{"compound": "gas-phase abstraction Co(Me-amd)2 + OH → Co(CH3NC(CH2)NCH3)(Me-amd) + H2O", "system": "Me-amd: N,N'-dimethylacetamidinate", "method": "transition-state theory with Eckart tunneling on PBE0-D3(BJ)//ωB97X-D3(BJ)", "remark": "not checked against measurements; overstated, as the saddle lies below the reactants", "log10 of the bimolecular rate constant in cm³/(molecule·s) at 100 °C (high-pressure limit)": -9.3, "log10 of the bimolecular rate constant in cm³/(molecule·s) at 200 °C (high-pressure limit)": -9.2, "log10 of the bimolecular rate constant in cm³/(molecule·s) at 300 °C (high-pressure limit)": -9.3, "log10 of the bimolecular rate constant in cm³/(molecule·s) at 400 °C (high-pressure limit)": -9.5}
{"compound": "gas-phase formation of CoHCl and SiHCl3 from CoCl2 and SiH2Cl2 via ligand exchange", "method": "transition-state theory with Eckart tunneling on r2SCAN-D4//ωB97X-D3(BJ)", "remark": "not checked against measurements", "log10 of the bimolecular rate constant in cm³/(molecule·s) at 100 °C (high-pressure limit)": -19.8, "log10 of the bimolecular rate constant in cm³/(molecule·s) at 200 °C (high-pressure limit)": -18.4, "log10 of the bimolecular rate constant in cm³/(molecule·s) at 300 °C (high-pressure limit)": -17.6, "log10 of the bimolecular rate constant in cm³/(molecule·s) at 400 °C (high-pressure limit)": -17.0}
{"compound": "the gas-phase abstraction WO2Cl2 + GeH3 → WO2Cl + GeH3Cl", "method": "transition-state theory with Eckart tunneling on ωB97M-V//ωB97X-D3(BJ)", "remark": "not checked against measurements; strong spin-orbit coupling is left out", "log10 of the bimolecular rate constant in cm³/(molecule·s) at 100 °C (high-pressure limit)": -15.7, "log10 of the bimolecular rate constant in cm³/(molecule·s) at 200 °C (high-pressure limit)": -15.2, "log10 of the bimolecular rate constant in cm³/(molecule·s) at 300 °C (high-pressure limit)": -14.9, "log10 of the bimolecular rate constant in cm³/(molecule·s) at 400 °C (high-pressure limit)": -14.6}
{"compound": "gas-phase formation of ReClF5 and SiCl3F from ReF6 and SiCl4 via ligand exchange", "method": "transition-state theory with Eckart tunneling on r2SCAN-D4//ωB97X-D3(BJ)", "remark": "not checked against measurements; strong spin-orbit coupling is left out", "log10 of the bimolecular rate constant in cm³/(molecule·s) at 100 °C (high-pressure limit)": -31.7, "log10 of the bimolecular rate constant in cm³/(molecule·s) at 200 °C (high-pressure limit)": -28.2, "log10 of the bimolecular rate constant in cm³/(molecule·s) at 300 °C (high-pressure limit)": -25.8, "log10 of the bimolecular rate constant in cm³/(molecule·s) at 400 °C (high-pressure limit)": -24.2}
{"compound": "gas-phase abstraction Mo(PhMe)2 + H → Mo(cyclo[C(CH2)CHCHCHCHCH])(PhMe) + H2", "method": "transition-state theory with Eckart tunneling on r2SCAN-D4//ωB97X-D3(BJ)", "remark": "not checked against measurements", "log10 of the bimolecular rate constant in cm³/(molecule·s) at 100 °C (high-pressure limit)": -10.7, "log10 of the bimolecular rate constant in cm³/(molecule·s) at 200 °C (high-pressure limit)": -10.6, "log10 of the bimolecular rate constant in cm³/(molecule·s) at 300 °C (high-pressure limit)": -10.5, "log10 of the bimolecular rate constant in cm³/(molecule·s) at 400 °C (high-pressure limit)": -10.5}
{"compound": "gas-phase formation of MoOClF3 and BCl2F from MoOF4 and BCl3 via ligand exchange", "method": "transition-state theory with Eckart tunneling on ωB97M-V//ωB97X-D3(BJ)", "remark": "not checked against measurements", "log10 of the bimolecular rate constant in cm³/(molecule·s) at 100 °C (high-pressure limit)": -16.3, "log10 of the bimolecular rate constant in cm³/(molecule·s) at 200 °C (high-pressure limit)": -15.9, "log10 of the bimolecular rate constant in cm³/(molecule·s) at 300 °C (high-pressure limit)": -15.6, "log10 of the bimolecular rate constant in cm³/(molecule·s) at 400 °C (high-pressure limit)": -15.5}
{"compound": "gas-phase formation of SnH(CH3)3 and GeH3CH3 from Sn(CH3)4 and GeH4 via ligand exchange", "method": "transition-state theory with Eckart tunneling on PW6B95-D3(BJ)//ωB97X-D3(BJ)", "remark": "not checked against measurements", "log10 of the bimolecular rate constant in cm³/(molecule·s) at 100 °C (high-pressure limit)": -51.4, "log10 of the bimolecular rate constant in cm³/(molecule·s) at 200 °C (high-pressure limit)": -43.2, "log10 of the bimolecular rate constant in cm³/(molecule·s) at 300 °C (high-pressure limit)": -37.8, "log10 of the bimolecular rate constant in cm³/(molecule·s) at 400 °C (high-pressure limit)": -34.0}
{"compound": "vapor-phase protonolysis of V(N(CH3)2)4 with CH3OH, yielding V(N(CH3)2)3(CH3O) + HN(CH3)2", "method": "transition-state theory with Eckart tunneling on ωB97M-V//ωB97X-D3(BJ)", "remark": "this method missed its lab check on rates", "log10 of the bimolecular rate constant in cm³/(molecule·s) at 100 °C (high-pressure limit)": -17.2, "log10 of the bimolecular rate constant in cm³/(molecule·s) at 200 °C (high-pressure limit)": -16.7, "log10 of the bimolecular rate constant in cm³/(molecule·s) at 300 °C (high-pressure limit)": -16.4, "log10 of the bimolecular rate constant in cm³/(molecule·s) at 400 °C (high-pressure limit)": -16.1}
{"compound": "vapor-phase conversion of RuCl2(CO)2 into RuH(CH3O)Cl2(CO)2 via CH3OH oxidative addition", "method": "transition-state theory with Eckart tunneling on r2SCAN-D4//ωB97X-D3(BJ)", "remark": "the same calculation in ωB97M-V missed its lab check on rates; may be far slower at low pressure; the pair may be trapped as a complex", "log10 of the bimolecular rate constant in cm³/(molecule·s) at 100 °C (high-pressure limit)": -29.4, "log10 of the bimolecular rate constant in cm³/(molecule·s) at 200 °C (high-pressure limit)": -26.3, "log10 of the bimolecular rate constant in cm³/(molecule·s) at 300 °C (high-pressure limit)": -24.1, "log10 of the bimolecular rate constant in cm³/(molecule·s) at 400 °C (high-pressure limit)": -22.6}
{"compound": "RuCl4 + CH3CH(CH3)OH → Ru(CH3CH(CH3)O)Cl3 + HCl (protonolysis, gas phase)", "method": "transition-state theory with Eckart tunneling on PBE0-D3(BJ)//ωB97X-D3(BJ)", "remark": "the same calculation in ωB97M-V missed its lab check on rates; a ground state's spin is unsure", "log10 of the bimolecular rate constant in cm³/(molecule·s) at 100 °C (high-pressure limit)": -15.4, "log10 of the bimolecular rate constant in cm³/(molecule·s) at 200 °C (high-pressure limit)": -15.3, "log10 of the bimolecular rate constant in cm³/(molecule·s) at 300 °C (high-pressure limit)": -15.2, "log10 of the bimolecular rate constant in cm³/(molecule·s) at 400 °C (high-pressure limit)": -15.1}
{"compound": "gas-phase abstraction SiH(N(CH3)2)3 + CH3 → SiH(N(CH2)(CH3))(N(CH3)2)2 + CH4", "method": "transition-state theory with Eckart tunneling on r2SCAN-D4//ωB97X-D3(BJ)", "log10 of the bimolecular rate constant in cm³/(molecule·s) at 100 °C (high-pressure limit)": -15.2, "log10 of the bimolecular rate constant in cm³/(molecule·s) at 200 °C (high-pressure limit)": -14.8, "log10 of the bimolecular rate constant in cm³/(molecule·s) at 300 °C (high-pressure limit)": -14.5, "log10 of the bimolecular rate constant in cm³/(molecule·s) at 400 °C (high-pressure limit)": -14.3}
{"compound": "the gas-phase oxidative addition Ru(CH2CHCHCH2)(CO)2 + CH3CH2I → Ru(CH2CHCHCH2)(C2H5)I(CO)2", "method": "transition-state theory with Eckart tunneling on r2SCAN-D4//ωB97X-D3(BJ)", "remark": "the same calculation in ωB97M-V missed its lab check on rates; may be far slower at low pressure; backside and radical paths weren't searched", "log10 of the bimolecular rate constant in cm³/(molecule·s) at 100 °C (high-pressure limit)": -22.6, "log10 of the bimolecular rate constant in cm³/(molecule·s) at 200 °C (high-pressure limit)": -21.2, "log10 of the bimolecular rate constant in cm³/(molecule·s) at 300 °C (high-pressure limit)": -20.2, "log10 of the bimolecular rate constant in cm³/(molecule·s) at 400 °C (high-pressure limit)": -19.5}